Formula, Space group, Functional, Remark, "Energy of mixing ΔE_mix (reference states: ZnS and ZnSe, both in space group F-43m) [meV per atom]"
Zn4Se3S, P-43m, PW91, doubtful: it includes the strain energy of another functional's geometry, 8.372
Zn2SeS, P-4m2, DFT (LDA), -, 10.47
Zn4SeS3, P-43m, PET-OMat-S (machine-learned potential), -, 7.930